When the (11-20) surface of CsBrF6 (R-3) (8.0 Å film) is calculated with PBE (remark: doubtful: it includes the strain energy of another functional's geometry), the γ_surf is 0.05 J m⁻².
We ran MACE-MPA-0 (machine-learned potential) on Pb3STe2 (No. 139) and found that its Hill-averaged shear modulus GH is 19.72 GPa, its Hill-averaged Young's modulus is 50.50 GPa, its elastic tensor component C11 is 62.98 GPa, its elastic tensor component C12 is 36.27 GPa, its elastic tensor component C13 is 14.13 GPa and its elastic tensor component C33 is 90.49 GPa.
We ran PET-OMat-S (machine-learned potential) on a neutral Mo vacancy defect (site 2 of 2) in MoN (molybdenum mononitride) (No. 194) (32-atom cell, Mo-rich) and found that its defect formation energy is 0.02 eV.
When AlIn2GaTe2Se2 (No. 5) is calculated with PBEsol (remark: doubtful: the cell and its end members may not have kept one structure), the formation energy referenced to the C2 phases of In3GaTe2Se2 and Al3GaTe2Se2 is 60.51 meV atom⁻¹.
We ran PBEsol on the (11-20) trigonal lithium metaniobate surface (7.7 Å film) and found that its mean NN distance is 1.877 Å, its extent of the slab's atomic coordinates along the surface normal is 7.943 Å and its minimum atomic pair distance r_min is 1.758 Å.
We ran MACE-MPA-0+D3(BJ) (machine-learned potential) on Ga6As5N (No. 157) and found that its formation energy per atom is -0.28 eV per atom.
We ran PBE on the (11-20) Sr2H3I surface (No. 164) (6.4 Å film) and found that its calculated min. direct gap is 2.731 eV.
We ran PBE on the (110) RhCoAl2 surface (No. 123) (8.3 Å film) and found that its mean density of states in a window of roughly ±0.2 eV centred on EF is 0.536 states/eV per atom and its max. atomic spin moment ms is 0.418 μB.